Formula & Space group & Case & Theory & Remark & Result \\
\hline
tetragonal rutile O₂Sn & - & Zn dopant on a Sn site (ZnSn), charge 0, spin 1, about C2v symmetry, nucleus: Sn with 6 O at 2.01 to 2.14 Å, 2.14 Å from the atom with the most spin, mean of 2 alike & HSE & a lower, rearranged state exists & atomic spin population (Voronoi partitioning) -0.006 electrons; atomic s spin population ρ_s (PAW sphere) -0.004 electrons; N_p↑ − N_p↓ in the atom's PAW sphere -0.007 electrons; atomic d spin population ρ_d (PAW sphere) -0.002 electrons; N_f↑ − N_f↓ in the atom's PAW sphere 0.001 electrons \\
bare amorphous InGaZnO₄ & - & recoil ejection of O from the surface, kick along the outward normal to the O atom, which has 2 O-Ga bonds to the surface and lies 0.38 Å below the highest atom, 1.16 nm² cell at 0 K, one trajectory after a recoil of 7.416 eV & r²SCAN molecular dynamics & a learned potential made the glass & peak pull-back force F_max(O) 5.50 eV/Å; oxygen height increase Δh at peak force 0.71 Å; polar ejection angle θ as the O clears the surface 27 degrees; surface-parallel component of the O kinetic energy at escape 0.19 eV; E_kin of the slab at the instant the ejected O clears the surface 0.21 eV; largest displacement of any substrate atom when the oxygen atom breaks free of the surface 0.32 Å \\
SiO2 on Si(110) & - & O atom (bonded to 2 Si at 1.64 to 1.67 Å with an angle of 141°; 2.6 Å from the defect's centre; 0.4 Å into the Si from the interface) at a Si vacancy (charge -1; spin moment 1 μB; 2.9 Å into the Si from the interface) in a stack & HSE06 ΔSCF & atoms' shifts narrowly missed their lab check; one small model of the interface; the mean of any spin-split line & O 1s chemical shift relative to the same atom in the absence of the defect -0.28 eV \\
diamond cubic Si & Fd-3m & Se on Si's site & DD-RSH-CAM & unreliable, as a larger cell changes the relaxation energy greatly & lattice relaxation energy for electron capture by the +2 charge state 0.07 eV \\
wurtzite Al₀.₆₇Sc₀.₃₃N doped with 16.7% Y on the cation sites & - & (0001) film at -2% biaxial strain, one quasi-random Al24Sc16Y8N48 cell, uniform polarization reversal through the layered hexagonal structure & r²SCAN+rVV10 & - & transition-state volume per cation 22.51 Å³; lattice parameter ratio c/a of the transition-state structure 1.400; calculated bandgap energy (at the transition state) 1.38 eV \\
In:CdSe in the wurtzite (P6₃mc) phase at [In] = 1.1×10²¹ cm⁻³ (6.25% of the Cd sites) & - & periodic array of neutral dopants, at the undoped r2SCAN+rVV10 lattice, no spin-orbit coupling & LAK on r²SCAN geometries & the same calculation in HSE06 missed its lab check; the mass is rough, as the band is strongly mixed & electron optical effective mass 0.505 m_e; ħω_p 1.73 eV \\
β-N₄Si₃ & P6₃/m & Hf–C defect pair (HfSi–CSi), charge +1, spin 1/2, about C1 symmetry, nucleus: Hf with 5 N at 1.99 to 2.78 Å, part of the defect, 3.22 Å from the atom with the most spin & HSE & the isotropic part lacks core polarization & isotropic hyperfine coupling constant of ¹⁷⁷Hf -6.19 MHz; dipolar ¹⁷⁷Hf hyperfine coupling constant T (A∥ = a_iso + 2T) -0.41 MHz \\
cluster of 4 Mn atoms on a MoS₂ monolayer & - & lowest form found, unreacted with the surface & GGA-PBEsol & the same calculation in r2SCAN+rVV10 missed its lab check; rests on an intact structure that is metastable against reacting with the surface; its magnetic state differs between methods & average adatom–adatom binding energy per atom of the cluster, isolated-adatom reference (positive = attractive) 0.81 eV; detachment energy of one atom to an isolated adatom 0.94 eV \\
4H-CSi & - & vacancy–B defect pair (VC–BC), on the quasi-cubic site of C and the quasi-cubic site of C, net spin 0 μB at charge +1 and 1 μB at charge 0 & DD-r²SCAN & - & (+/0) charge transition level above the VBM 2.04 eV; (+/0) charge transition level below the CBM 1.46 eV \\
the reaction Al(CH3)* → Al* + CH3* on Al/Cu-terminated η2-CuAl(001) (axes b < c < a) & - & - & rev-vdW-DF2 & - & Al-C bond length in the transition state (breaking bond) 3.16 Å; transition-state imaginary-mode wavenumber with immobile slab atoms, sign dropped 10 cm⁻¹; zero-point energy correction to the forward activation energy -0.01 eV \\
monoclinic Ga₂O₃ & - & Sr dopant on a Ga site (SrGa), on the 4i site with 6 O neighbours at a mean 2.00 Å & DD-RSH-CAM & - & off-center distance of the Sr dopant, charge state +1 0.19 Å \\
amorphous gallium-zinc oxide (1:2 Ga:Zn) & - & Zn atom (neighbours O at 1.79, 1.84 and 1.98 Å; nearest metal Zn at 2.79 Å; 2.36 Å from the defect) at an O vacancy (charge +2; the missing O was bonded to 4 Zn; nearest metals Zn at 2.4 Å, Zn at 2.5 Å, Zn at 2.7 Å, Zn at 2.8 Å and Zn at 3.2 Å) & HSE06 on r²SCAN geometries & such values missed their lab check; a learned potential made the glass & ⁶⁷Zn NMR quadrupolar coupling parameter C_Q 56.5 MHz; electric field gradient asymmetry parameter 0.84 \\
amorphous gallium-zinc oxide (1:1 Ga:Zn) & - & O atom (bonded to 1 Ga and 2 Zn; 3.07 Å from the defect) at an O vacancy (charge 0; the missing O was bonded to 2 Ga and 1 Zn; nearest metals Ga at 1.4 Å, Zn at 1.9 Å, Ga at 2.0 Å, Ga at 3.3 Å and Ga at 3.4 Å) & LAK on r²SCAN geometries & such values missed their lab check; a learned potential made the glass & NQCC C_Q for ¹⁷O 4.42 MHz \\
amorphous La2Hf2O7 & - & reaction La-O + NH3 → La-NH2 + H-O of one molecule with one La-O bond, at one 2.43 Å bond picked for a low transition state, with the attacked La bonded to 5 O, and the leaving O to 1 Hf and 2 La at angles of 118° and 129° to the bond & transition-state theory on r²SCAN+rVV10 & not checked against measurements; a learned potential made the glass; other bonds change too; the search is unsure in glasses with a metal; the attacked bond doesn't fully break; no tunnelling or back reaction & log10 of the rate constant in s⁻¹ from the pre-reaction complex at 400 °C 12.0; log₁₀ k_eff (effective rate per bond in s⁻¹, equilibrium with 1 bar gas, 400 °C) 3.7; log10 of the rate constant in s⁻¹ from the pre-reaction complex at 900 °C 12.5; log₁₀ k_eff (effective rate per bond in s⁻¹, equilibrium with 1 bar gas, 900 °C) 4.3 \\
6-fold site of α-AlF₃(01-12) & - & reaction Al* + DME(g) → Al(DME)* (DME = 1,2-dimethoxyethane) at a top Al atom (originally bonded to 6 F), 1.92 nm² cell & rev-vdW-DF2//r²SCAN+rVV10 & not checked against measurements & ligand uptake energy (negative = exothermic) -2.28 eV \\
W diffusion in the Σ9 symmetric tilt grain boundary of fcc Ir with (221) boundary plane and [1-10] tilt axis & - & - & RPBE & the same calculation in r2SCAN missed its lab check & segregation energy from the Ir lattice interior, most stable bulk site as reference (negative = stable segregation) -0.18 eV \\
a-InGaZnO (In:Ga:Zn = 4:1:1) & - & O atom (bonded to 3 In and 1 Ga at 1.89 to 2.34 Å), defect-free, quenched sample 6 & r²SCAN & such values missed their lab check; a learned potential made the glass & NQCC C_Q for ¹⁷O -2.33 MHz; electric field gradient asymmetry parameter 0.68 \\
substrate-free ZrO₂ film 6 cation layers thick, cut parallel to the (-111) plane of the monoclinic P21/c crystal & - & bare, doped with 1 Hf for Zr per 44 Å² cell, dopants in the outermost cation layer & one-shot HSE06 on r²SCAN+rVV10 orbitals and geometries & not checked against measurements; the k-mesh can miss a band edge & IP (surface near the dopants) 7.62 eV; E_vac − E_VBM at the far surface 7.56 eV; electron affinity χ on the dopant side 2.57 eV; electron affinity of the far surface 2.51 eV; calculated bandgap energy (counting any surface states) 5.05 eV \\
ZnSe & F-43m & in shear on (111) along [11-2], other stresses relaxed & RPBE & - & τ_true(γ = 21%) 2.97 GPa; τ_true(γ = 24.5%) 3.25 GPa; τ_true(γ = 28%) 3.49 GPa; τ_true(γ = 31.5%) 3.69 GPa; τ_true(γ = 35%) 3.88 GPa; τ_true(γ = 38.5%) 4.05 GPa \\
wurtzite ZnO doped with 33.3% Mn on the cation sites & - & stress-free, one quasi-random Zn32Mn16O48 cell & HSE & not checked against measurements; an electronic state is unsure & a-axis lattice constant 3.300 Å; unit-cell parameter c 5.276 Å \\
vapor-phase ligand metathesis of CoCl₂ with SiH₂Cl₂ giving CoHCl and SiHCl₃ & - & - & transition-state theory with Eckart tunneling on PBE0-D3(BJ)//ωB97X-D3(BJ) & not checked against measurements & log₁₀[k_∞(100 °C)/(cm³ molec⁻¹ s⁻¹)] -20.0; log₁₀[k_∞(200 °C)/(cm³ molec⁻¹ s⁻¹)] -18.7; log₁₀[k_∞(300 °C)/(cm³ molec⁻¹ s⁻¹)] -17.8; log₁₀[k_∞(400 °C)/(cm³ molec⁻¹ s⁻¹)] -17.2 \\
the second intermediate in the aqueous cleavage of the Hf-N bond of Hf(NH2)3-NHHf(NH2)3 (a cluster model of a nitrogen-rich nitride of Hf) by F⁻ & - & 3 further explicit waters, etchant at 1 mol/L, a path on which the metal first binds the new group; at this point: with the bond whole and a new group other than water on the metal & ωB97M-V/SMD//B3LYP-D4 & - & Wiberg bond order (WBO) of the hafnium–nitrogen bond to the leaving group 0.36; IAO partial charge of the central Hf 1.49 e; partial charge on the leaving nitrogen from intrinsic atomic orbital analysis -0.96 e \\
theta-Al₂O₃ & C2/m & Si–Si defect pair (SiAl–SiAl), charge -1, spin 1/2, on the Al site with 4 O at a mean 1.77 Å and the Al site with 6 O at a mean 1.93 Å, about Cs symmetry, nucleus: Si with 3 O at 1.62 to 1.66 Å and 1 Si at 2.23 Å, part of the defect, 2.23 Å from the atom with the most spin & DD-PBE0 on HSE06 geometries & this charge is never the stable one & atomic spin population (Voronoi partitioning) 0.058 electrons \\
hexagonal Hf & P6₃/mmc & Cl interstitial (Clᵢ), most stable site, Cl next to 6 Hf, Cl taken from HCl with release of H2 & RPBE on rescaled r²SCAN geometries & not checked against measurements & solution energy E_sol excluding zero-point energy 0.85 eV; ZPE-corrected solution energy (ZPE from r2SCAN) 0.87 eV \\